DFT results

| Formula | Space group | Case | Method | Remark | Result |
|---|---|---|---|---|---|
| monoclinic Mn2Ag2AlS6 | C2/m | (010) facet, d_slab = 5.1 Å | HSE06 | - | electron work function 5.7 eV |
| orthorhombic Rh3Cu3Ag | Cmcm | - | r2SCAN | - | average nearest-neighbor distance around Ag (CN = 12) 2.694 Å |
| cubic HfCu4Al | F-43m | point defect Au_Cu, 1 of 16 replaced | r2SCAN | - | energy of substitution 0.0 eV |
| RbMnP | P4/nmm | (101) surface, 14.5 Å film | LDA | doubtful | spin polarization near EF -39.24 % |